DFT results

compound & method & remark & ΔE_rxn (electronic) [eV] & free energy of reaction, ΔGr, at 200 °C and a partial pressure of 1 bar for each gas [eV] & free energy of reaction, ΔGr, at 300 °C and a partial pressure of 1 bar for each gas [eV] & free energy of reaction, ΔGr, at 400 °C and a partial pressure of 1 bar for each gas [eV] \\
\hline
the reaction 4 CuAl2(s) + AlH3(N(CH3)3)(g) → Al4C3(s) + 4 CuAl(s) + AlN(s) + 6 H2(g) & rev-vdW-DF2 & this method missed its lab check, putting depositions too far uphill & -2.93 & -6.32 & -6.81 & -7.31 \\